DFT results

Crystal & Symmetry & Case & Theory & Result \\
\hline
PdAlTe4 & #12 & -2.4% biaxial strain in the (001) plane & r²SCAN & unit-cell parameter a 12.58 Å; lattice parameter b 3.976 Å; length of lattice vector c 7.021 Å; ρ 6.798 g cm⁻³; average nearest-neighbor distance 2.715 Å; shortest Te nearest-neighbour distance 2.687 Å \\
BaHfAs2 & #166 & - & r²SCAN & unit-cell parameter a 4.081 Å; length of lattice vector c 22.14 Å; ρ 7.264 g cm⁻³; average nearest-neighbor distance 2.889 Å \\